Computed values

compound; space group; case; functional; remark; result
pristine W(110) surface; -; "reaction AlMe* → Al* + Me* (further dissociation; following AlMe3 → AlMe2* + Me* and then AlMe2* → AlMe* + Me*; the grafted Al is bonded to four W of the surface), cell cross-section 1.13 nm² parallel to the surface"; rev-vdW-DF2//r2SCAN+rVV10; not checked against measurements; "activation energy 0.72 eV; reverse activation energy 0.14 eV"
W transport along the Σ11 (113)/[1-10] symmetric tilt grain boundary in face-centred cubic Rh; -; -; r2SCAN; this method missed its lab check; "sum of migration energy along [1-10] and any defect formation energy 2.63 eV; sum of migration energy along [33-2] and any defect formation energy 3.61 eV; activation energy difference relative to bulk diffusion, along the easiest direction -1.54 eV; difference between grain-boundary and bulk activation energies plus segregation energy (lowest-barrier direction) -1.54 eV"
alpha-Al2O3; R-3c; C on Al's site next to a vacancy of Al, charge +3, spin 5/2, about C1 symmetry, nucleus: O with 3 Al at 1.86 to 1.94 Å, 8.9 Å from the atom with the most spin, mean of 2 alike; HSE06; -; "smallest-magnitude principal value of the ¹⁷O hyperfine tensor 14.4 MHz; oxygen-17 hyperfine interaction tensor eigenvalue with the middle absolute value 14.6 MHz; largest-magnitude principal value of the ¹⁷O hyperfine tensor -57.6 MHz; core-polarization contribution to the ¹⁷O isotropic hyperfine coupling constant 20.2 MHz"
reaction Hf(NH2)(Cp)* → Hf(Cp)* + NH2* on Hf/N-terminated HfN(100); -; -; harmonic transition-state theory on RPBE//rev-vdW-DF2; -; "log10 of the rate constant of the forward reaction in s⁻¹ at 200 °C -2.3; log10 of the rate constant of the forward reaction in s⁻¹ at 300 °C 0.3; log10 of the rate constant of the forward reaction in s⁻¹ at 400 °C 2.2; log10 of the reverse rate constant in s⁻¹ at 300 °C, per site at unit coverages 7.7"
the aqueous oxidation of the Si-Ge bond of Si(OH)3-Ge(SiH3)3 (a cluster model of SiGe) by HO2⁻; -; 3 further explicit waters, etchant at 1 mol/L, multistep oxidation; LC-ωPBE-D3(BJ)/SMD//B3LYP-D4; this method missed its lab check; "reactant-complex free energy at 25 °C, referenced to the free reactants 2.7 kJ mol⁻¹; G_rel of the 1st TS (forming Si–O bond, 25 °C, zero at separated reactants) 33.4 kJ mol⁻¹; Gibbs free energy at 25 °C of adduct intermediate Int1 referenced to the infinitely separated reactants 6.0 kJ mol⁻¹; relative free energy of TS2 at 25 °C (Si-Ge cleavage, separated reactants taken as zero) 23.9 kJ mol⁻¹; Gibbs free energy change at 25 °C from the separated reactants to the second intermediate, with the bond broken and a new group bonded to the central atom -26.4 kJ mol⁻¹; ΔG of TS3 relative to separated reactants (Ge–O formation, O–O scission, 25 °C) 34.5 kJ mol⁻¹"
substitutional Pd on the Ta site in amorphous Ta39Al14N47; -; averaged over sites; r2SCAN; "not checked against measurements; a learned potential made the glass; some hops don't start from their lowest state; sites were chosen for an easy hop of the host's atom"; Em (hop into adjacent Ta vacancy) 0.63 eV
monoclinic HfO2; P21/c; Sc on Hf's site next to W on Hf's site, charge 0, spin 1/2, about C1 symmetry, nucleus: Hf with 7 O at 2.04 to 2.29 Å, 3.39 Å from the atom with the most spin; HSE06; "hardly checked against measurements for such a metal; the isotropic part lacks core polarization"; "¹⁷⁷Hf isotropic hyperfine parameter a_iso 6.43 MHz; ¹⁷⁷Hf dipolar HFC A_dip (A∥ = A_iso + 2A_dip) 0.73 MHz"
amorphous SnO2; -; one triplet O2 molecule, at one cell's lowest site, centred 1.83 Å from the nearest atom of the undisturbed glass, closest contact O to O 2.38 Å; r2SCAN on r2SCAN+rVV10 geometries; "not checked against measurements; a learned potential made the glass; the search can miss sites where the gas takes an electron or reacts"; E(host + dissolved gas) − E(host) − E(free gas) 2.00 eV
HF attack on SiH2(OH)-H with Si–H cleavage in water; -; associative pathway, 3 additional explicit waters, etchant concentration 1 mol/L; PBE0-D3(BJ)/SMD//B3LYP-D4; "this method missed its lab check; the change with temperature is unreliable"; log10 of the per-bond transition state theory rate in s⁻¹ at 80 °C in 1 M etchant 3.3
pre-reaction complex of the gas-phase protolysis AlH(CH3)2 + PH3 → AlH(CH3)(PH2) + CH4; -; singlet state; PW6B95-D3(BJ)//ωB97X-D3(BJ); not checked against measurements; enthalpy relative to the separated reactants at 298 K -47.2 kJ mol⁻¹
reaction Ru(CH3)Cp(CO)2* → RuCp(CO)2* + CH3* on Ru(0001) precovered with 7.5 CO per nm²; -; 1.59 nm² of surface per periodic cell; optB88-vdW//rev-vdW-DF2; the same calculation in rev-vdW-DF2 missed its lab check on clean surfaces' barriers; "activation energy from the adsorbed reactant 0.48 eV; TS energy vs. gas-phase reactant -1.74 eV; change in apparent activation energy relative to the clean surface, both measured from the gas phase 0.46 eV"
non-crystalline ZrF4; -; reaction ZrI2* + F* + HI(g) → ZrI3* + HF(g) at a top Zr atom (originally bonded to 6 F), simulation cell with a 1.39 nm² cross-section parallel to the surface; HSE06-D3(BJ)//r2SCAN+rVV10; "not checked against measurements; one site of one small amorphous model"; ΔE of ligand uptake 0.94 eV
one NO molecule on monolayer h-BN (free-standing) with a bicyclic 10-atom pore, one H on each of its 8 edge atoms; -; two-sided asymmetry of the relaxed defect, with one side defined as upper; r2SCAN+rVV10; -; ΔZPE at the permeation transition state relative to the gas phase 0.022 eV
P42/nmc tetragonal HfO2 containing 9.38% gallium and 9.38% vanadium on the metal sites; -; zero stress, one Hf26Ga3V3O64 special quasirandom structure (SQS); PBEsol; "the same calculation in r2SCAN+rVV10 missed its lab check; the tetragonal cell is distorted, and is tetragonal only on average"; ΔE relative to the polar Pca2_1 phase -27.9 meV per formula unit
TiSi2; Cmcm; carbon trapped by the titanium vacancy, C coordinated by 3 Si and 2 Ti, vacancy formation energy included, C from CH4 releasing H2, removed Ti referenced to elemental Ti; PBEsol on rescaled r2SCAN geometries; not checked against measurements; "solution energy without ZPE correction 6.09 eV; solution energy including r2SCAN zero-point energy 5.57 eV"
monoclinic ZrO2; P21/c; C on O's site next to Ca on Zr's site, charge -1, spin 1/2, on the O site with 3 Zr at a mean 2.09 Å, about C1 symmetry, nucleus: Zr with 6 O at 2.05 to 2.31 Å and 1 C at 2.25 Å, 2.25 Å from the atom with the most spin; DD-PBE0 on HSE06 geometries; -; net spin within the atom's Voronoi cell 0.019 electrons
P42/nmc-phase HfO2 whose cation sites are 6.25% Li and whose O sites are 4.69% vacant, the vacancies compensating the dopant; -; zero stress, one Hf30Li2O61 special quasirandom structure (SQS); r2SCAN+rVV10; the tetragonal cell is distorted, and is tetragonal only on average; "average Born effective charge of Li 1.14 e; average Born effective charge of Hf 5.16 e; average Born effective charge of O -2.58 e"
amorphous SiO2 with 4.1×10¹⁴ OH/cm²; -; "reaction O-H* + O-SnCl3* → (O)2SnCl2* + HCl (later ligand exchange; following O-H* + SnCl4 → O-SnCl3* + HCl; the grafted Sn is bonded to one O and one OH of the surface), cell cross-section 1.45 nm² parallel to the surface"; transition-state theory on rev-vdW-DF2//r2SCAN+rVV10; "r2SCAN+rVV10 missed its lab check on barriers; one patch of a glass that a learned potential made"; "log10 of k in 1/s for the activated step at a temperature of 100 °C 2.2; log10 of k in 1/s for the activated step at a temperature of 200 °C 4.3; log10 of k in 1/s for the activated step at a temperature of 300 °C 5.7; log10 of k in 1/s for the activated step at a temperature of 400 °C 6.6"
amorphous In-Zn mixed oxide with a molar In-to-Zn ratio of 1:2; -; "O atom (bonded to 3 In and 1 Zn; 3.92 Å from the defect) at an O vacancy (charge +2; the missing O was bonded to 4 Zn; nearest metals Zn at 2.0 Å, Zn at 2.1 Å, Zn at 2.3 Å, Zn at 2.5 Å and Zn at 3.5 Å)"; r2SCAN; "such values missed their lab check; a learned potential made the glass; includes a lasting rearrangement of the glass"; "NQCC C_Q for ¹⁷O 1.75 MHz; quadrupole asymmetry parameter η 0.81"
chd adsorbed on Mo(110) precovered with 2.3 (EtCp) per nm²; -; 1.75 nm² cell, chd: 1,3-cyclohexadiene; r2SCAN+rVV10//rev-vdW-DF2; "the same calculation in rev-vdW-DF2 missed its lab check on clean surfaces; the clean surface's cell may differ in width"; change in E_ads with respect to the pristine surface (positive = less strongly bound) 1.56 eV
2H-WSe2; -; vacancy-oxygen pair (V(Se)–O(Se)), 2H polytype, at the measured lattice, charge -1, Cs but nearly C3v symmetry, local vibrational mode: the 2nd highest of 3; RPBE; -; ω_harm 472 cm-1
Al2O3/Ge(001) interface with a nearby oxygen vacancy; -; in a-Al2O3 at a distance of 0.4 Å from interface 1, where the upper Ge(001) surface meets Al2O3, position coordinated to 1 Al and 2 Ge; TASK; "one site in one model; a metastable level in HSE06; includes a wider rearrangement of the stack; the carrier is trapped on other atoms nearby; its rebonding leaves an atom further out short of a bond; the same calculation in HSE06 missed its lab check"; thermodynamic transition level ε(-1/-2) relative to the Ge valence band maximum 0.48 eV
substitutional N on the O site in amorphous Ga-Zn-O (Ga:Zn = 1:1); -; averaged over sites, Fermi level at EC, chemical potentials from ½N2 and ½O2; DD-PBE0; "a learned potential made the glass; not checked against measurements, and a related check on crystals missed"; "E_f (q = +1) 6.82 eV; E_f (q = -1) 2.90 eV"
Rh(PF3)* → Rh* + PF3* step on a RhAl(110) surface terminated by both Al and Rh and precovered with 4.0 Al(CH3) per nm²; -; 1.01 nm² of surface per periodic cell; RPBE//rev-vdW-DF2; this method puts whole depositions too far uphill; reaction energy at infinite separation of the adsorbed species -0.17 eV